Calculated properties

At the HSE06 level, a Cr_Ag center (site 1 of 2) in Ag3PS4 (Pmn2_1, #31) (1 in 12) shows a cell length a of 7.721 Å, a unit cell dimension b of 6.879 Å, a lattice constant c of 6.578 Å, a mean distance between the dopant and its 4 nearest neighbours of 2.516 Å and a relative change in volume per atom of -0.705 %. At the GGA-PBEsol level, VYN2 (P6_3/mmc, #194) shows a calculated bandgap of 0.0 eV. At the GGA-PBEsol level, the ordered InP0.6As0.4 (100) surface (C2, #5) (9.4 Å film) shows a surface energy per unit area of 0.8 J m-2. At the GGA-PBEsol level, Au3AgLa4Si4 (Imm2, #44) (remark: doubtful: the cell and its end members may not have kept one structure) shows a formation energy referenced to the P63/mmc phases of LaAuSi and LaAgSi of 2.242 meV/atom. According to GGA-PBEsol, HgMgSi2P4 (I-4, #82) has a mean high-frequency relative permittivity of 11.21 and a direction-averaged n(0) of 3.347. According to r²SCAN-L, Pt substituting for Ni in Ru3IrNiAl5 (P4mm) (1 in 4) has a density of states within about 0.4 eV of the Fermi energy of 0.484 states/eV per atom. At the r²SCAN+SOC level, the (110) surface of Rh3PtAl4 (P4/mmm) (6.2 Å film) (remark: doubtful: it includes the strain energy of another functional's geometry) shows a surface energy per unit area of 1.9 J m-2. At the HSE06 level, the InZnPtBa (11-20) surface (R3m, #160) (6.7 Å film) (remark: doubtful: it includes the strain energy of another functional's geometry) shows a surface energy per unit area of 0.7 J m-2. According to SOGGA11, a neutral Cu_i center in FeBaS2O8 (P-3, #147) (36-atom cell) has a calculated largest E_g near the Fermi energy of 1.496 eV and a calculated HOMO-LUMO gap of 0.000 eV. At the HSE06+D3(BJ) level, a neutral v_S center (next to 2 Mo and 1 Zr) in MoWZr2S8 (Pmm2, #25) (24-atom cell) shows a density of states within about 0.4 eV of the Fermi energy of 0.287 states/eV per atom. According to LDA, an Au_Ta center in fergusonite TaLuO4 (C2/c, #15) (1 in 4) (remark: doubtful) has a calculated largest E_g near the Fermi energy of 1.658 eV. At the B3LYP level, a neutral Mn_i center in MnRbO6I (P312, #149) (27-atom cell) shows a calculated largest E_g near the Fermi energy of 2.444 eV, a calculated HOMO-LUMO gap of 2.444 eV, a total magnetic moment per cell of 16 Bohr magnetons and a largest on-site spin moment of 4.542 Bohr magnetons. According to PBEsol+DMFT, a neutral v_Fe center in HfFeMnSi2 (I-4m2, #119) (25-atom cell) has a maximum PM-phase persistent d-shell moment of 2.435 Bohr magnetons and a largest instantaneous d-shell magnetic moment of 2.858 Bohr magnetons. According to r²SCAN, Sb2Te3 (Fdd2, #43) has a cell length a of 13.40 Å, a unit cell dimension b of 13.57 Å and a lattice constant c of 7.869 Å. At the r²SCAN level, a N_Se center in HgCd2SeTe2 (Cm, #8) (1 in 6) shows a cell length a of 14.90 Å, a unit cell dimension b of 4.474 Å, a lattice constant c of 6.366 Å, a mean distance between the dopant and its 4 nearest neighbours of 2.181 Å and a relative change in volume per atom of -3.337 %. According to r²SCAN, the Al2Zn3Cu4 (10-10) surface (P-3m1, #164) (10.8 Å film) has a density of states within about 0.2 eV of the Fermi energy of 0.308 states/eV per atom.